Compound	Symmetry	System	Functional	Remark	Result
orthorhombic MgZnO2	Pmc21, No. 26	O-site C (C(O)), ordered alloy, 2a site coordinated by 2 Mg and 2 Zn at an average distance of 1.98 Å	hybrid DFT (HSE06)	an unsure finite-size correction; the host's gap may be too narrow	(+6/+4) transition level above the valence band 0.59 eV; (+6/+4) transition level below the conduction band 3.28 eV
amorphous In-Ga oxide (In:Ga = 2:1)	-	O atom (bonded to 4 In; 2.85 Å from the defect) at an O vacancy (charge 0; the missing O was bonded to 2 In and 1 Ga; nearest metals In at 1.6 Å, Ga at 1.7 Å, In at 2.6 Å, In at 3.3 Å and In at 3.6 Å)	DFT (r2SCAN)	not checked against measurements; a learned potential made the glass; with the core hole its sign may differ	initial-state oxygen 1s core-electron binding energy minus its mean value in the film without defects 0.69 eV; O 1s BE shift (initial state only, same atom, defective minus pristine) 0.00 eV